formula; space group; functional; result
Tl₂Cu₂SnS₄; No. 72; strained cells' stresses (r2SCAN+rVV10); input longitudinal modulus for the AMSET calculation 62 GPa
Rh₂InGe; No. 14; r2SCAN+rVV10; bulk modulus 133 GPa